Simulation summary

We ran HISS on the chlorine–carbon complex (Cl_C–C_Si) in 4H-SiC (C on h and Si on k, m = 1 μB at charge +2, m = 0 μB at charge +1, q = +2 in a metastable configuration) (remark: such barriers missed their lab check, and real ones can be far lower) and found that its classical hole capture barrier at charge +1 from the configuration coordinate diagram is 0.61 eV and its Marcus barrier for hole capture in charge state +1 is 1.13 eV.